DFT (PBE) gives neutral indium on the phosphorus site in monoclinic Al2InPAs2 in Cm (30-atom simulation cell) a mean outward relaxation of the nearest neighbours around the defect of 0.203 Å and a maximum displacement of a host atom from its unrelaxed position of 0.278 Å.

DFT (PBE) predicts that a neutral Al vacancy in CdInAlO4 in R3m (28-atom cell) has a mean outward relaxation of the nearest neighbours around the defect of 0.211 Å and a maximum displacement of a host atom from its unrelaxed position of 0.253 Å.

DFT (PBEsol) predicts that a neutral missing strontium atom in rhombohedral TiSrO3 in R3m (35-atom simulation cell) has a mean outward relaxation of the nearest neighbours around the defect of 0.079 Å and a maximum displacement of a host atom from its unrelaxed position of 0.100 Å.

r2SCAN meta-GGA gives a neutral missing silicon atom in trigonal ordered Sn0.875Si0.125 in P3m1 (32-atom simulation cell) a mean outward relaxation of the nearest neighbours around the defect of -0.420 Å and a maximum displacement of a host atom from its unrelaxed position of 1.555 Å.

r2SCAN meta-GGA gives a neutral missing tin atom (site 5 of 11) in monoclinic Sn15Os3O14 in Cm (32-atom simulation cell) a mean outward relaxation of the nearest neighbours around the defect of 0.204 Å and a maximum displacement of a host atom from its unrelaxed position of 0.439 Å.

r²SCAN+D3(BJ) predicts that a neutral missing tin atom (site 1 of 2) in orthorhombic Sn3MgO4 in Pmm2 (32-atom simulation cell) has a mean outward relaxation of the nearest neighbours around the defect of 0.136 Å and a maximum displacement of a host atom from its unrelaxed position of 0.254 Å.

DFT (PBEsol) predicts that a neutral missing nitrogen atom in orthorhombic Si2N2O in Cmc21 (30-atom simulation cell) has a mean outward relaxation of the nearest neighbours around the defect of -0.085 Å and a maximum displacement of a host atom from its unrelaxed position of 0.299 Å.

r2SCAN meta-GGA gives a neutral missing sulfur atom (site 8 of 8) in trigonal ordered Cd0.125Zn0.875S in P3m1 (48-atom simulation cell) a mean outward relaxation of the nearest neighbours around the defect of -0.184 Å and a maximum displacement of a host atom from its unrelaxed position of 0.801 Å.

DFT (PBE) predicts that a neutral missing silicon atom in tetragonal GeSi2N4 in I-42d (28-atom simulation cell) has a mean outward relaxation of the nearest neighbours around the defect of 0.109 Å and a maximum displacement of a host atom from its unrelaxed position of 0.159 Å.

r2SCAN meta-GGA predicts that a neutral missing antimony atom (next to 1 Al and 3 In) in trigonal ordered In0.5Al0.5Sb in P3m1 (36-atom simulation cell) has a mean outward relaxation of the nearest neighbours around the defect of -0.283 Å and a maximum displacement of a host atom from its unrelaxed position of 0.597 Å.

PBE+D3(BJ) gives a neutral S vacancy (next to 3 Sc) in ScVS2Se2 in P3m1 (24-atom cell) a mean outward relaxation of the nearest neighbours around the defect of 0.193 Å and a maximum displacement of a host atom from its unrelaxed position of 0.426 Å.

r2SCAN meta-GGA predicts that a neutral Pd-on-Au antisite in PdAuAg6 in P4/mmm (32-atom cell) has a mean outward relaxation of the nearest neighbours around the defect of -0.020 Å and a maximum displacement of a host atom from its unrelaxed position of 0.023 Å.

DFT (PBE) predicts that neutral zirconium on the silicon site (site 2 of 2) in tetragonal ZrSi5N8 in I-4 (28-atom simulation cell) has a mean outward relaxation of the nearest neighbours around the defect of 0.279 Å and a maximum displacement of a host atom from its unrelaxed position of 0.293 Å.

DFT (PBEsol) gives a neutral missing nitrogen atom (next to 2 Nb and 4 Ti) in tetragonal NbTiCN in I-4m2 (32-atom simulation cell) a mean outward relaxation of the nearest neighbours around the defect of 0.070 Å and a maximum displacement of a host atom from its unrelaxed position of 0.098 Å.

DFT (PBE) gives a neutral Sn-on-C antisite (site 5 of 5) in SnSi4C5 in P3m1 (30-atom cell) a mean outward relaxation of the nearest neighbours around the defect of 0.404 Å and a maximum displacement of a host atom from its unrelaxed position of 0.419 Å.

DFT (PBEsol) predicts that a neutral missing phosphorus atom in InP (32-atom simulation cell) has a mean outward relaxation of the nearest neighbours around the defect of -0.253 Å and a maximum displacement of a host atom from its unrelaxed position of 0.253 Å.